Calculated properties

| Formula | Space group | Case | Functional | Remark | Curie temperature by the fit to orders in HSE06 [K] |
|---|---|---|---|---|---|
| Y4NiMn3O12 | P-1 | transition: Curie | HSE06 fit to orders, Monte Carlo | from a doubtful fit | 125 |